SnS-type monolayer of GeSe in its polar form, doped by two symmetric gates, carriers at 300 K, atoms held fixed by PBEsol (remark: not checked against measurements; rough if the carriers fill a light pocket) => EF relative to the VBM (ps = 10×10¹³ cm⁻²) -461 meV, EF relative to the VBM (ps = 3×10¹³ cm⁻²) -215 meV, EF relative to the VBM (ps = 1×10¹³ cm⁻²) -125 meV, Fermi level relative to the conduction band minimum at an electron density of 1×10¹³ cm⁻² 33 meV, Fermi level relative to the conduction band minimum at an electron density of 3×10¹³ cm⁻² 113 meV
SnS-type monolayer of SnS in its polar form, doped by two symmetric gates, carriers at 300 K, atoms held fixed by PBEsol with spin-orbit coupling (remark: not checked against measurements; rough if the carriers fill a light pocket) => EF relative to the VBM (ps = 10×10¹³ cm⁻²) -250 meV, EF relative to the VBM (ps = 3×10¹³ cm⁻²) -144 meV, EF relative to the VBM (ps = 1×10¹³ cm⁻²) -57 meV, Fermi level relative to the conduction band minimum at an electron density of 1×10¹³ cm⁻² 73 meV, Fermi level relative to the conduction band minimum at an electron density of 3×10¹³ cm⁻² 109 meV
an α-In2Se3-type monolayer of In2Se3 in its polar form, the polar form is taken with its fourfold metal below and sixfold above, doped by two symmetric gates, carriers at 300 K, atoms held fixed by PBEsol with spin-orbit coupling (remark: not checked against measurements; rough if the carriers fill a light pocket) => EF relative to the VBM (ps = 10×10¹³ cm⁻²) -51 meV, EF relative to the VBM (ps = 3×10¹³ cm⁻²) -8 meV, EF relative to the VBM (ps = 1×10¹³ cm⁻²) 24 meV, Fermi level relative to the conduction band minimum at an electron density of 1×10¹³ cm⁻² 111 meV, Fermi level relative to the conduction band minimum at an electron density of 3×10¹³ cm⁻² 320 meV
SnS-type monolayer of GeS in its polar form, doped by two symmetric gates, carriers at 300 K, atoms held fixed by LDA (remark: not checked against measurements; rough if the carriers fill a light pocket) => EF relative to the VBM (ps = 10×10¹³ cm⁻²) -444 meV, EF relative to the VBM (ps = 3×10¹³ cm⁻²) -160 meV, EF relative to the VBM (ps = 1×10¹³ cm⁻²) -54 meV, Fermi level relative to the conduction band minimum at an electron density of 1×10¹³ cm⁻² 73 meV, Fermi level relative to the conduction band minimum at an electron density of 3×10¹³ cm⁻² 92 meV
α-In2Se3-type monolayer of Ga2Se3 in its polar form, the polar form is taken with its fourfold metal below and sixfold above, doped by two symmetric gates, carriers at 300 K, atoms held fixed by PBEsol (remark: not checked against measurements; rough if the carriers fill a light pocket) => EF relative to the VBM (ps = 10×10¹³ cm⁻²) -67 meV, EF relative to the VBM (ps = 3×10¹³ cm⁻²) -4 meV, EF relative to the VBM (ps = 1×10¹³ cm⁻²) 34 meV, Fermi level relative to the conduction band minimum at an electron density of 1×10¹³ cm⁻² 88 meV, Fermi level relative to the conduction band minimum at an electron density of 3×10¹³ cm⁻² 145 meV